Formula & Symmetry & Theory & Result \\
\hline
K4TcO5 & I4 & r2SCAN shifted to the HSE06 gap & long-wavelength limit of the optical refractive index n$_{∞}$ 1.86; optical dielectric constant 3.45; n(589 nm) 2.01; static electronic birefringence 0.153; optical anisotropy Δn (589 nm) 0.281; direct-transition absorption onset at α = 1 × 10⁴ cm⁻¹ 2.33 eV \\
SrZr(PO4)2 & P-1 & r2SCAN shifted to the HSE06 gap & long-wavelength limit of the optical refractive index n$_{∞}$ 1.72; optical dielectric constant 2.94; n(589 nm) 1.73; static electronic birefringence 0.032; optical anisotropy Δn (589 nm) 0.033; Abbe no. 56 \\
GdDyO$_{2}$(OH)$_{2}$ & #6 & r2SCAN shifted to the HSE06 gap & long-wavelength limit of the optical refractive index n$_{∞}$ 1.86; optical dielectric constant 3.45; n(589 nm) 1.88; static electronic birefringence 0.050; optical anisotropy Δn (589 nm) 0.052; Abbe no. 49 \\
Zr$_{3}$(AsO$_{4}$)$_{4}$(O$_{2}$)$_{2}$ & #2 & r2SCAN shifted to the HSE06 gap & long-wavelength limit of the optical refractive index n$_{∞}$ 1.68; optical dielectric constant 2.82; n(589 nm) 1.70; static electronic birefringence 0.067; optical anisotropy Δn (589 nm) 0.070; Abbe no. 33 \\
AuAsTe & Pca21 & r2SCAN+rVV10 shifted to the HSE06 gap & long-wavelength limit of the optical refractive index n$_{∞}$ 4.34; optical dielectric constant 18.9; n(589 nm) 4.76; static electronic birefringence 1.184; optical anisotropy Δn (589 nm) 1.786; direct-transition absorption onset at α = 1 × 10⁴ cm⁻¹ 1.00 eV \\
Tl$_{2}$LaHoS$_{4}$ & #10 & r2SCAN+rVV10 shifted to the HSE06 gap & long-wavelength limit of the optical refractive index n$_{∞}$ 2.57; optical dielectric constant 6.60; n(589 nm) 2.76; static electronic birefringence 0.048; optical anisotropy Δn (589 nm) 0.063; direct-transition absorption onset at α = 1 × 10⁴ cm⁻¹ 3.15 eV \\
Na$_{5}$VO$_{4}$F$_{2}$ & #38 & r2SCAN shifted to the HSE06 gap & long-wavelength limit of the optical refractive index n$_{∞}$ 1.60; optical dielectric constant 2.57; n(589 nm) 1.63; static electronic birefringence 0.023; optical anisotropy Δn (589 nm) 0.026; Abbe no. 33 \\
Pb(AsF$_{6}$)$_{2}$ & #115 & r2SCAN shifted to the HSE06 gap+SOC & long-wavelength limit of the optical refractive index n$_{∞}$ 1.48; optical dielectric constant 2.20; n(589 nm) 1.49; static electronic birefringence 0.002; optical anisotropy Δn (589 nm) 0.002; Abbe no. 61 \\
Cl4Cs2S2U & C2/m & r2SCAN+rVV10 shifted to the HSE06 gap & long-wavelength limit of the optical refractive index n$_{∞}$ 1.96; optical dielectric constant 3.83; n(589 nm) 2.04; static electronic birefringence 0.297; optical anisotropy Δn (589 nm) 0.351; Abbe no. 12 \\
RbEuBeF$_{6}$ & #11 & r2SCAN shifted to the HSE06 gap & long-wavelength limit of the optical refractive index n$_{∞}$ 1.43; optical dielectric constant 2.03; n(589 nm) 1.43; static electronic birefringence 0.013; optical anisotropy Δn (589 nm) 0.014; Abbe no. 130 \\
WMoTe2Se2 & P3m1 & r2SCAN shifted to the HSE06 gap+SOC & long-wavelength limit of the optical refractive index n$_{∞}$ 3.79; optical dielectric constant 14.3; n(589 nm) 4.38; static electronic birefringence 0.804; optical anisotropy Δn (589 nm) 1.019; direct-transition absorption onset at α = 1 × 10⁴ cm⁻¹ 1.29 eV \\
Ba3AlS4Br & Pnma & r2SCAN+rVV10 shifted to the HSE06 gap & long-wavelength limit of the optical refractive index n$_{∞}$ 2.12; optical dielectric constant 4.48; n(589 nm) 2.19; static electronic birefringence 0.037; optical anisotropy Δn (589 nm) 0.040; Abbe no. 22 \\